Computed values

Q: What does hybrid DFT (HSE06) give for a Si–O defect pair (Si(Hf)–O(i)) in baddeleyite-type HfO2?
A: The metastable transition level above valence band (0/-1) is 3.03 eV, the metastable transition level below conduction band (0/-1) is 2.65 eV, the metastable transition level above valence band (-1/-2) is 1.93 eV, the metastable transition level below conduction band (-1/-2) is 3.75 eV, the metastable transition level above valence band (-2/-3) is 5.46 eV and the metastable transition level below conduction band (-2/-3) is 0.23 eV.

Q: What does hybrid DFT (HSE06) give for a Sr dopant on a Zr site (Sr(Zr)) in monoclinic ZrO2 (space group P21/c, #14) (remark: the host may rearrange around Sr_Zr(+2))?
A: The metastable transition level above valence band (+2/+1) is 0.53 eV and the metastable transition level below conduction band (+2/+1) is 4.68 eV.